Within r2SCAN+rVV10 shifted to the HSE06 gap, indium(II) telluride (space group R-3m, No. 166) is found to have a refractive index at long wavelengths of 2.99, an electronic permittivity of 8.94, a refractive index at 589 nm of 3.51, a birefringence at long wavelengths of 0.169, a birefringence at 589 nm of 0.203 and an onset of direct absorption at 1 per μm of 1.19 eV.
C4H4N2O3 (space group P21/c, No. 14) was studied in r2SCAN+rVV10, where its calculated least direct gap equals 4.12 eV.
C12H24N3O12Sm (space group R3, No. 146) was studied in r2SCAN+rVV10, where its volume equals 8.5 Å³/atom.
Within DFT-HSE06, Np2O2Te (space group I4/mmm) is found to have a calculated least direct gap of 2.26 eV.